Computed values

We ran LAK on r2SCAN geometries on an In atom (bonded to 5 O; 3.90 Å from the defect) at an O vacancy (charge +2; the missing O was bonded to 1 In, 1 Ga and 2 Zn; nearest metals Zn at 2.2 Å, Zn at 2.4 Å, In at 2.4 Å, Ga at 3.0 Å and In at 3.6 Å) in amorphous InGaZnO4 (remark: such values missed their lab check, which had only other elements; a learned potential made the glass; includes a lasting rearrangement of the glass) and found that its ¹¹⁵In NQCC (C_Q) is -153 MHz.